1. Al2O3 on InGaZnO4 (both amorphous), O atom (bonded to 1 H at 0.99 Å, 1 Ga at 1.91 Å and 1 Zn at 1.98 Å; bonded to the added H; 1.5 Å into the amorphous InGaZnO4 from the interface) at Fe on Ga's site with added H (charge +1; spin moment 5 μB; 1.6 Å into the amorphous InGaZnO4 from the interface) in a stack: PBEsol ΔSCF on HSE06 geometries (remark: atoms' shifts narrowly missed their lab check; one small model of the interface) initial-state contribution to the O 1s core-level shift relative to the mean line position inside defect-free amorphous InGaZnO4 0.74 eV, final-state contribution to the O 1s core-level shift relative to the mean line inside defect-free amorphous InGaZnO4 0.92 eV
2. α-cristobalite SiO2(101) with 4.9 single silanols per nm², surface O atom (bonded to Si, and to Sb of the adsorbate; 0.3 Å below the adsorbate-free surface's top heavy atom) beside the adsorbed product of the step O-Sb(OEt)2* + H → O-Sb(OEt)* + EtOH (earlier: Sb(OEt)3 binds at O-H and loses OEt as EtOH), coverage 0.61 per nm²: r2SCAN ΔSCF on r2SCAN+rVV10 geometries (remark: its lab check passed, but had no case like this; the product may have lower forms) O 1s initial-state shift vs. the substrate line -0.37 eV